Simulation summary

Task: estimate the transition-state theory on ωB97M-V//r2SCAN+rVV10 result for the reaction N-H* + Hf(OtBu)4 → N-Hf(OtBu)3* + tBuOH (Hf(OtBu)4 = tetrakis(tert-butoxo)hafnium) at a full inhibitor layer of butanal (bound by butanal → C4H8O*; 0.9 per nm²) on amorphous Si3N4 with 4.3 NH2 and 4.3 NH per 100 Å² of surface (1.16 nm² cell, gas at 10 Pa) (remark: not checked against measurements; an unconfirmed saddle; its edge-sharing tetrahedra may be unusually reactive; one patch of a glass that a learned potential made; the slab has a lower form; with estimated vibrations).
Answer: log10 of the rate constant of the reverse reaction in s⁻¹ at 250 °C 7.2 and log10 of the reaction probability per impingement at T = 250 °C -1.3

Task: estimate the transition-state theory on rev-vdW-DF2//r2SCAN+rVV10 result for the reaction Ru(EtCp)(dmpd) → C14H19Ru* + H* (by C-H scission; Ru(EtCp)(dmpd) = (2,4-dimethylpentadienyl)(ethylcyclopentadienyl)ruthenium) at a full inhibitor layer of acetic acid (bound by AcOH → C2H3O2* + ½ H2; 7.6 per nm²), less one molecule per cell, on bare ruthenium(0001) (1.57 nm² cell, gas at 10 Pa) (remark: not checked against measurements; a product has no bond to the surface, and might desorb; with estimated vibrations).
Answer: log10 of the rate constant of the reverse reaction in s⁻¹ at 250 °C 6.9

Task: estimate the transition-state theory on r2SCAN+rVV10 result for the reaction SiMe(NMe2)3 → SiC7H21N3(H)* (in which the surface's O-H bond parts, with what it took from the surface in brackets; SiMe(NMe2)3 = tris(dimethylamino)(methyl)silane) on non-crystalline SiO2 with 4.1 surface OH groups per square nanometer (1.45 nm² cell, gas at 10 Pa) (remark: this method missed its lab check on sticking probabilities; one patch of a glass that a learned potential made; the reference surface relaxed to a lower form; the slab has a lower form).
Answer: log10 of the rate constant of the reverse reaction in s⁻¹ at 250 °C 9.9

Task: estimate the transition-state theory on optB88-vdW//r2SCAN+rVV10 result for the reaction HfCp(NMe2)3 → C11H22HfN3* + H* (by C-H scission; HfCp(NMe2)3 = (cyclopentadienyl)tris(dimethylamido)hafnium) at a full inhibitor layer of acetic acid (bound by AcOH → C2H3O2* + ½ H2; 7.4 per nm²), less one molecule per cell, on bare tungsten(110) (1.48 nm² cell, gas at 10 Pa) (remark: not checked against measurements; a product has no bond to the surface, and might desorb; with estimated vibrations).
Answer: log10 of the rate constant of the reverse reaction in s⁻¹ at 250 °C -0.4